monoclinic HfO2, Si-Ca pair (Si_Hf–Ca_Hf), charge -1, spin 1/2, about C1 symmetry, nucleus: O with 1 O at 2.10 Å and 3 Hf at 2.10 to 2.15 Å, 2.1 Å from the atom with the most spin
functional: HSE06
remark: this charge is never the stable one
isotropic part of the ¹⁷O hyperfine tensor: -78.8 MHz
¹⁷O anisotropic HFCC A_aniso (A∥ = A_iso + 2A_aniso): -78.1 MHz
C_Q(¹⁷O): -6.47 MHz
asymmetry of the EFG tensor: 0.22
Voronoi spin population of the atom: 0.472 electrons
local s-channel spin population (PAW-sphere projection): 0.013 electrons

wurtzite AlN [P6_3mc, #186], Si-Be pair (Si_Al–Be_Al), charge +1, spin 1/2, about Cs symmetry, nucleus: Al with 4 N at 1.89 to 1.90 Å, 2.84 Å from the atom with the most spin
functional: r2SCAN on HSE06 geometries
²⁷Al nuclear quadrupole coupling constant (NQCC): 1.35 MHz
Voronoi spin population of the atom: -0.004 electrons